DFT results

Compound	Space group	Method	B0 [GPa]
Ta4N5	I4/m	r²SCAN	313
HfZrON2	Ibca	r²SCAN	223
Ta3W4GeSi13	I4mm	r2SCAN+rVV10	216
Ti3W	Fm-3m	r²SCAN	153
BeGa2O4	P2_1/m	r²SCAN	161
ZrSn2O6	Pnnm	r²SCAN	209
α-La2W2O9	-	r²SCAN	103
Sc2(SeO3)3	P6_3/m	r²SCAN	20
MgBeS2	Pca2_1	r²SCAN	76
Al3Ti4Ta2NbO20	Cm	r²SCAN	213
Cu2CdP8	P1	r2SCAN+rVV10	78
Ba2BiH2	I4/mmm	PBEsol	31
Cs2MgGeTe4	I-42m	r2SCAN+rVV10	19
NaTl-type LiAl	-	r²SCAN	50
ScMgPt2	Fm-3m	r²SCAN	140
Sr7Mn4O15	I4/mmm	r2SCAN+U	145
TlSbTe2	R-3m	r2SCAN+rVV10	36
CoNiBe2	P4/mmm	r2SCAN+rVV10	210
LiDy2Rh	Fm-3m	PBEsol	78
NaFe2Rh3O8	P4_332	r2SCAN+U	195
BeB23As23Te	P3m1	r2SCAN+rVV10	137
MgGaTeIBr	R3m	r2SCAN+rVV10	22
LaMo2Si2C	P4/mmm	r²SCAN	174
SnTe2	P-3m1	r2SCAN+rVV10	22